a slab model of the orthorhombic Pca21 ZrO2 (001) surface (free-standing, 6 cation layers) (P ∥ c, 1×2 supercell of area 53 Å², 2 OH⁻/H⁺ adsorbate pairs on the +/− polar faces, 2 Ga on Zr sites plus 1 V_O, dopants in the first cation layer at the − face) was studied in LDA on r²SCAN+rVV10 geometries (remark: not checked against measurements), where its E_sol(Ga) per Ga, β-Ga2O3 absorbed, monoclinic ZrO2 expelled equals -0.084 eV per Ga.